Computed values

We ran HISS on an N vacancy near the interface of Si2N2O on Si(001) (4.3 Å into the amorphous Si2N2O from interface 1, at a site bonded to 3 Si) (remark: one site in one model; shallow levels aren't counted) and found that its q(EF = E_VBM), Si is 1 e and its q at EF = E_CBM of Si is -1 e. When near-interface V_O in a Hf0.5Zr0.5O2/SiO2/Si(001) heterostructure (0.1 Å into the amorphous SiO2 from interface 2, the first interface of SiO2 with Hf0.5Zr0.5O2) is calculated with TASK (remark: one site in one model; shallow levels aren't counted), the q(EF = E_VBM), Si is 2 e and the q at EF = E_CBM of Si is 1 e. We ran TASK on a near-interface V_O–F complex for HfO2/SiO2 on Si(001) (a-SiO2 region, 0.1 Å from interface 1 (top face of Si(001) facing SiO2)) (remark: one site in one model; shallow levels aren't counted) and found that its q(EF = E_VBM), Si is 1 e and its q at EF = E_CBM of Si is -1 e. We ran HISS on the Si-Si + N complex at a regular bond near the Si4O5N2/Si(001) interface (depth in a-Si4O5N2 = 0.1 Å, relative to interface 2) (remark: one site in one model; shallow levels aren't counted; the defect moves or rebonds away from this site) and found that its q(EF = E_VBM), Si is 1 e and its q at EF = E_CBM of Si is -1 e.